Computed values

With r2SCAN+rVV10//rev-vdW-DF2, we obtain for the dissociation step *Mo(PF3)6 → *Mo(PF3)5 + *PF3 on O/Mo(110) with 6.8 O atoms per nm² already on the surface (A = 1.75 nm²) (remark: the same calculation in rev-vdW-DF2 missed its lab check on clean surfaces' barriers; a bond is so stretched that an adsorbate may be little more than its pieces) a reverse activation energy relative to the separately adsorbed products of 2.91 eV.